Calculations on a Mg–N defect pair (Mg_Hf–N_O) in orthorhombic HfO₂ (hafnium oxide) (Pca2₁, #29) (charge +2, spin 1/2, on the O site with 3 Hf at a mean 2.10 Å, about C1 symmetry, nucleus: O with 4 Hf at 2.12 to 2.28 Å, 2.55 Å from the atom with the most spin) with r2SCAN on HSE06 geometries (remark: the electron may be partly the host's own; in a test radical the isotropic part was over 25% off the all-electron value) yield an isotropic ¹⁷O HFCC of -5.33 MHz and an axial component of the ¹⁷O hyperfine tensor, (A∥ − A_iso)/2 of -3.02 MHz.
Calculations on a Sc–H defect pair (Sc_Zr–Hᵢ) in monoclinic zirconia (charge +1, spin 1/2, about C1 symmetry, nucleus: O with 1 H at 1.85 Å, 2 Zr at 2.07 to 2.20 Å and 1 Sc at 2.11 Å, 2.68 Å from the atom with the most spin) with HSE06 (remark: a lower, rearranged state exists) yield an isotropic ¹⁷O HFCC of -15.1 MHz, an axial component of the ¹⁷O hyperfine tensor, (A∥ − A_iso)/2 of -12.6 MHz, an eQV_zz/h at the ¹⁷O nucleus of -1.21 MHz, a ηQ of 0.25, a spin-up minus spin-down electron count in the atom's Voronoi cell of 0.074 electrons and a local s-channel spin population (PAW-sphere projection) of 0.002 electrons.
With PBEsol on HSE06 geometries, we obtain for a Cl–Ga defect pair (Cl_O–Ga_Al) in α-alumina (R3̄c, #167) (charge 0, spin 1/2, about C1 symmetry, nucleus: O with 3 Al at 1.81 to 1.90 Å and 1 Ga at 2.03 Å, 2.03 Å from the atom with the most spin) (remark: this charge is never the stable one) an isotropic ¹⁷O HFCC of -137 MHz, an axial component of the ¹⁷O hyperfine tensor, (A∥ − A_iso)/2 of -17.2 MHz and a spin-up minus spin-down electron count in the atom's Voronoi cell of 0.115 electrons.